First-principles data

Formula, Space group, Method, Remark, Hole mass (harmonic mean over directions) [m_e]
Ba4AsBr5, "Immm, no. 71", r²SCAN, doubtful, 2.795